First-principles data

With ωB97X-D3(BJ), we obtain for an intermediate in the gas-phase ligand-exchange reaction SnH2Cl2 + AlH3 → SnH3Cl + AlH2Cl (singlet state, old and new bonds both present) an Al-Cl internuclear distance for the bond formed in going from reactants to products of 2.35 Å and a Mayer bond order for the aluminum–chlorine bond established in the course of the reaction of 0.55.
Calculations on the reactant complex of the gas-phase ligand exchange ScH2Cl + AlH3 → ScH3 + AlH2Cl (singlet) with ωB97X-D3(BJ) yield an Al-Cl internuclear distance for the bond formed in going from reactants to products of 4.51 Å and a Mayer bond order for the aluminum–chlorine bond established in the course of the reaction of 0.00.
With ωB97X-D3(BJ), we obtain for the reactant complex of the gas-phase insertion Al(CH3)2Cl + SiHCl → Al(SiHCl2)(CH3)2 (singlet) an Al–Cl distance (bond broken in the reaction) of 2.30 Å, a Mayer bond index of the Al-Cl bond that the reaction cleaves of 0.60, an Al-Si internuclear distance for the bond formed in going from reactants to products of 3.20 Å, a Mayer bond order for the aluminum–silicon bond established in the course of the reaction of 0.04, a Si-Cl internuclear distance for the bond formed in going from reactants to products of 2.31 Å and a Mayer bond order for the silicon–chlorine bond established in the course of the reaction of 0.69.
Calculations on the ReCl4I···AlClI2 product complex formed by gas-phase ligand exchange between ReCl5 and AlI3 (spin multiplicity 3) with ωB97X-D3(BJ) yield an Al-Cl internuclear distance for the bond formed in going from reactants to products of 2.24 Å and a Mayer bond order for the aluminum–chlorine bond established in the course of the reaction of 0.75.